Formula  Space group  Functional  Remark  Formation energy [eV per atom]
orthorhombic AlAuMgCa  Cmc2_1  optB88-vdW  doubtful: it includes the strain energy of another functional's geometry  -0.63
orthorhombic AuPtRhSc  Pmmm  HSE  doubtful: it includes the strain energy of another functional's geometry  -0.92